α-cristobalite SiO2(101) with a single-silanol density of 4.9 nm⁻², band of the torsion of OH bonded to Si (one mode per cell) at the reacting site before the step O-HfCl3* + MeOH → O-HfCl2(OMe)* + HCl (earlier: HfCl4 binds at O-H and loses Cl as HCl), 1.6 nm² cell / DFT (PBEsol) (remark: not checked against measurements) / infrared intensity (per cell, field normal to the surface) 4.6 km/mol